DFT results

ordered Mg0.5Cd0.5Te in R3m, gallium on the magnesium site (Ga(Mg)) (site 1 of 2), site fraction 1/8
functional: DFT-r2SCAN
remark: doubtful: the moment doesn't fit the electron count, so bands are partly filled on this k-mesh
calculated max. energy gap near EF: 0.765 eV
calculated energy gap between occupied and unoccupied states: 0.000 eV

WO3 in Cc
functional: DFT-HSE06
calculated band gap: 2.4 eV
expt.: WO3 (P21/c): band gap = 2.8 eV (approximate)

YNiZn11 in P-1, neutral zinc vacancy (V(Zn)) (next to 10 Zn), supercell size: 26 atoms
functional: DFT-HSE06
electronic density of states near the Fermi level (within about 0.4 eV): 0.339 states/eV per atom

(110)-oriented RuPtNi2 surface in P4/mmm, 11.2 Å thick
functional: DFT-HSE06
remark: doubtful: it includes the strain energy of another functional's geometry
surface energy: 2.5 J m-2